Computed values

Lu4CS2 in Cmmm by HSE03 → average volume per atom 21 Å³/atom
Zr2As in I4/mmm, uniaxial strain ε = +1% along [001] by r²SCAN → average volume per atom 20 Å³/atom
TiNbCu3Al3 in P4mm by AM05 → average volume per atom 14 Å³/atom
Mg2Hg2Se3Te in R3m by PBEsol → average volume per atom 29 Å³/atom
zinc-blende beryllium sulfide in F-43m by SevenNet-l3i5+D3(BJ) (machine-learned potential) → average volume per atom 14 Å³/atom
Sr2Ca2Ru4Si3Ge in I4mm by PBEsol → average volume per atom 21 Å³/atom
NaTl-type lithium aluminide, (110) biaxial strain, ε = +0.75% by BLYP → average volume per atom 17 Å³/atom
HfTiNbGe in P4mm by PBEsol → average volume per atom 17 Å³/atom